{"compound": "BaGd2Se4", "space_group": "Pnma", "system": "at 600 K", "method": "r2SCAN+rVV10", "phonon thermal conductivity in the a direction inside one 100 nm grain [W/m·K]": 0.65, "b-axis lattice thermal conductivity of a single 100 nm grain [W/m·K]": 1.5, "intragranular κ_lat along the c axis (grain size 100 nm) [W/m·K]": 0.78}
{"compound": "Mg2ZnP2", "space_group": "P3m1", "system": "at 300 K", "method": "r2SCAN", "phonon thermal conductivity in the a direction inside one 100 nm grain [W/m·K]": 1.8, "b-axis lattice thermal conductivity of a single 100 nm grain [W/m·K]": 1.8, "intragranular κ_lat along the c axis (grain size 100 nm) [W/m·K]": 1.1}
{"compound": "YAg2ScO4", "space_group": "P-3m1", "system": "at 300 K", "method": "r2SCAN", "phonon thermal conductivity in the a direction inside one 100 nm grain [W/m·K]": 6.3, "b-axis lattice thermal conductivity of a single 100 nm grain [W/m·K]": 6.3, "intragranular κ_lat along the c axis (grain size 100 nm) [W/m·K]": 7.8}
{"compound": "epsilon-vanadyl phosphate", "space_group": "Cc", "system": "600 K", "method": "r2SCAN", "phonon thermal conductivity in the a direction inside one 100 nm grain [W/m·K]": 3.5, "b-axis lattice thermal conductivity of a single 100 nm grain [W/m·K]": 1.8, "intragranular κ_lat along the c axis (grain size 100 nm) [W/m·K]": 3.2}
{"compound": "La3AlO6", "space_group": "Cmc21", "system": "at 300 K", "method": "r2SCAN", "phonon thermal conductivity in the a direction inside one 100 nm grain [W/m·K]": 2.0, "b-axis lattice thermal conductivity of a single 100 nm grain [W/m·K]": 1.7, "intragranular κ_lat along the c axis (grain size 100 nm) [W/m·K]": 2.8}
{"compound": "Ca3V2O3S4", "space_group": "P6_3", "system": "300 K", "method": "r2SCAN", "phonon thermal conductivity in the a direction inside one 100 nm grain [W/m·K]": 1.0, "b-axis lattice thermal conductivity of a single 100 nm grain [W/m·K]": 1.0, "intragranular κ_lat along the c axis (grain size 100 nm) [W/m·K]": 1.8}
{"compound": "BaFeF5 (barium iron fluoride)", "space_group": "P2_1/c", "system": "300 K", "method": "r2SCAN+U", "phonon thermal conductivity in the a direction inside one 100 nm grain [W/m·K]": 1.1, "b-axis lattice thermal conductivity of a single 100 nm grain [W/m·K]": 1.0, "intragranular κ_lat along the c axis (grain size 100 nm) [W/m·K]": 1.1}
{"compound": "BaCa2Ti2H14", "space_group": "I4/mmm", "system": "at 600 K", "method": "r2SCAN", "phonon thermal conductivity in the a direction inside one 100 nm grain [W/m·K]": 2.8, "b-axis lattice thermal conductivity of a single 100 nm grain [W/m·K]": 2.8, "intragranular κ_lat along the c axis (grain size 100 nm) [W/m·K]": 2.9}
{"compound": "SiNF", "space_group": "Pmn2_1", "system": "300 K", "method": "r2SCAN+rVV10", "phonon thermal conductivity in the a direction inside one 100 nm grain [W/m·K]": 36, "b-axis lattice thermal conductivity of a single 100 nm grain [W/m·K]": 2.9, "intragranular κ_lat along the c axis (grain size 100 nm) [W/m·K]": 26}
{"compound": "Ba2CuTeO6", "space_group": "P-1", "system": "at 300 K", "method": "r2SCAN", "phonon thermal conductivity in the a direction inside one 100 nm grain [W/m·K]": 1.4, "b-axis lattice thermal conductivity of a single 100 nm grain [W/m·K]": 1.2, "intragranular κ_lat along the c axis (grain size 100 nm) [W/m·K]": 1.3}
{"compound": "Mg3PtO2(BO3)2", "space_group": "C2/m", "system": "600 K", "method": "r2SCAN", "phonon thermal conductivity in the a direction inside one 100 nm grain [W/m·K]": 2.9, "b-axis lattice thermal conductivity of a single 100 nm grain [W/m·K]": 14, "intragranular κ_lat along the c axis (grain size 100 nm) [W/m·K]": 6.8}
{"compound": "MnAs2S4", "space_group": "C2/m", "system": "300 K", "method": "r2SCAN+rVV10", "phonon thermal conductivity in the a direction inside one 100 nm grain [W/m·K]": 1.4, "b-axis lattice thermal conductivity of a single 100 nm grain [W/m·K]": 3.5, "intragranular κ_lat along the c axis (grain size 100 nm) [W/m·K]": 0.68}
{"compound": "defect chalcopyrite zinc gallium telluride", "space_group": "I-4", "system": "300 K", "method": "r2SCAN+rVV10", "phonon thermal conductivity in the a direction inside one 100 nm grain [W/m·K]": 2.9, "b-axis lattice thermal conductivity of a single 100 nm grain [W/m·K]": 2.9, "intragranular κ_lat along the c axis (grain size 100 nm) [W/m·K]": 3.2}
{"compound": "ordered Ba0.5Ca0.5SeO4", "space_group": "R-3", "system": "300 K", "method": "r2SCAN", "phonon thermal conductivity in the a direction inside one 100 nm grain [W/m·K]": 1.5, "b-axis lattice thermal conductivity of a single 100 nm grain [W/m·K]": 1.5, "intragranular κ_lat along the c axis (grain size 100 nm) [W/m·K]": 1.4}
{"compound": "NaScSi2O6", "space_group": "C2/c", "system": "at 300 K", "method": "r2SCAN", "phonon thermal conductivity in the a direction inside one 100 nm grain [W/m·K]": 3.0, "b-axis lattice thermal conductivity of a single 100 nm grain [W/m·K]": 2.8, "intragranular κ_lat along the c axis (grain size 100 nm) [W/m·K]": 5.7}
{"compound": "Ni4B3", "space_group": "Pnma", "system": "at 300 K", "method": "r2SCAN", "remark": "metallic, and in good metals electrons carry most of the heat; the lattice part leaves out scattering by electrons, so may be too high", "phonon thermal conductivity in the a direction inside one 100 nm grain [W/m·K]": 4.9, "b-axis lattice thermal conductivity of a single 100 nm grain [W/m·K]": 6.3, "intragranular κ_lat along the c axis (grain size 100 nm) [W/m·K]": 5.6}
{"compound": "CaFe2O4-type magnesium aluminate", "system": "600 K", "method": "r2SCAN", "phonon thermal conductivity in the a direction inside one 100 nm grain [W/m·K]": 3.2, "b-axis lattice thermal conductivity of a single 100 nm grain [W/m·K]": 8.0, "intragranular κ_lat along the c axis (grain size 100 nm) [W/m·K]": 3.6}
{"compound": "ordered Cd0.5Zn0.5Se", "space_group": "Cm", "system": "300 K", "method": "r2SCAN+rVV10", "phonon thermal conductivity in the a direction inside one 100 nm grain [W/m·K]": 2.3, "b-axis lattice thermal conductivity of a single 100 nm grain [W/m·K]": 3.1, "intragranular κ_lat along the c axis (grain size 100 nm) [W/m·K]": 2.6}
{"compound": "ZnBeS2 (zinc beryllium sulfide)", "space_group": "Pna2_1", "system": "300 K", "method": "r2SCAN", "phonon thermal conductivity in the a direction inside one 100 nm grain [W/m·K]": 5.4, "b-axis lattice thermal conductivity of a single 100 nm grain [W/m·K]": 5.8, "intragranular κ_lat along the c axis (grain size 100 nm) [W/m·K]": 5.9}
{"compound": "ordered Mg0.5Zn0.5SiAs2", "space_group": "I-4", "system": "300 K", "method": "r2SCAN", "phonon thermal conductivity in the a direction inside one 100 nm grain [W/m·K]": 6.5, "b-axis lattice thermal conductivity of a single 100 nm grain [W/m·K]": 6.5, "intragranular κ_lat along the c axis (grain size 100 nm) [W/m·K]": 5.5}
{"compound": "inverse spinel magnesium indium oxide", "space_group": "P4_122", "system": "600 K", "method": "r2SCAN", "phonon thermal conductivity in the a direction inside one 100 nm grain [W/m·K]": 3.5, "b-axis lattice thermal conductivity of a single 100 nm grain [W/m·K]": 3.5, "intragranular κ_lat along the c axis (grain size 100 nm) [W/m·K]": 3.8}
{"compound": "Sr2MgAs2 (strontium magnesium arsenide)", "space_group": "Cmc2_1", "system": "600 K", "method": "r2SCAN+rVV10", "phonon thermal conductivity in the a direction inside one 100 nm grain [W/m·K]": 1.4, "b-axis lattice thermal conductivity of a single 100 nm grain [W/m·K]": 0.79, "intragranular κ_lat along the c axis (grain size 100 nm) [W/m·K]": 1.1}
{"compound": "Ca2MnN3 (calcium manganese nitride)", "space_group": "C2/c", "system": "300 K", "method": "r2SCAN", "phonon thermal conductivity in the a direction inside one 100 nm grain [W/m·K]": 1.9, "b-axis lattice thermal conductivity of a single 100 nm grain [W/m·K]": 2.0, "intragranular κ_lat along the c axis (grain size 100 nm) [W/m·K]": 2.1}
{"compound": "Rh2S3", "space_group": "R-3c", "system": "at 300 K", "method": "r2SCAN", "phonon thermal conductivity in the a direction inside one 100 nm grain [W/m·K]": 12, "b-axis lattice thermal conductivity of a single 100 nm grain [W/m·K]": 12, "intragranular κ_lat along the c axis (grain size 100 nm) [W/m·K]": 12}
{"compound": "zirconium diselenide (ZrSe2)", "space_group": "P2_1/m", "system": "300 K", "method": "r2SCAN", "phonon thermal conductivity in the a direction inside one 100 nm grain [W/m·K]": 2.4, "b-axis lattice thermal conductivity of a single 100 nm grain [W/m·K]": 3.9, "intragranular κ_lat along the c axis (grain size 100 nm) [W/m·K]": 4.4}
{"compound": "monoclinic praseodymium scandium borate", "system": "300 K", "method": "r2SCAN", "phonon thermal conductivity in the a direction inside one 100 nm grain [W/m·K]": 2.8, "b-axis lattice thermal conductivity of a single 100 nm grain [W/m·K]": 3.3, "intragranular κ_lat along the c axis (grain size 100 nm) [W/m·K]": 2.2}
{"compound": "SrCd2Sb2 (strontium cadmium antimonide)", "space_group": "P-3m1", "system": "300 K", "method": "r2SCAN+rVV10", "phonon thermal conductivity in the a direction inside one 100 nm grain [W/m·K]": 1.9, "b-axis lattice thermal conductivity of a single 100 nm grain [W/m·K]": 1.9, "intragranular κ_lat along the c axis (grain size 100 nm) [W/m·K]": 1.1}
{"compound": "MgGaAlO4 (magnesium gallium aluminum oxide)", "space_group": "P4_122", "system": "600 K", "method": "r2SCAN", "phonon thermal conductivity in the a direction inside one 100 nm grain [W/m·K]": 10, "b-axis lattice thermal conductivity of a single 100 nm grain [W/m·K]": 10, "intragranular κ_lat along the c axis (grain size 100 nm) [W/m·K]": 10}
{"compound": "Y(CN2)F", "space_group": "P2_1/m", "system": "300 K", "method": "r2SCAN", "phonon thermal conductivity in the a direction inside one 100 nm grain [W/m·K]": 4.6, "b-axis lattice thermal conductivity of a single 100 nm grain [W/m·K]": 5.6, "intragranular κ_lat along the c axis (grain size 100 nm) [W/m·K]": 4.0}
{"compound": "ScWN3 (scandium tungsten nitride)", "space_group": "P2_1/m", "system": "600 K", "method": "r2SCAN", "phonon thermal conductivity in the a direction inside one 100 nm grain [W/m·K]": 3.6, "b-axis lattice thermal conductivity of a single 100 nm grain [W/m·K]": 7.2, "intragranular κ_lat along the c axis (grain size 100 nm) [W/m·K]": 2.3}
{"compound": "Na2BeGeO4", "space_group": "P2_1/c", "system": "600 K", "method": "r2SCAN", "phonon thermal conductivity in the a direction inside one 100 nm grain [W/m·K]": 2.2, "b-axis lattice thermal conductivity of a single 100 nm grain [W/m·K]": 1.9, "intragranular κ_lat along the c axis (grain size 100 nm) [W/m·K]": 1.7}
{"compound": "nickel stannate (NiSnO3)", "space_group": "R-3", "system": "600 K", "method": "r2SCAN+U", "phonon thermal conductivity in the a direction inside one 100 nm grain [W/m·K]": 4.2, "b-axis lattice thermal conductivity of a single 100 nm grain [W/m·K]": 4.2, "intragranular κ_lat along the c axis (grain size 100 nm) [W/m·K]": 4.0}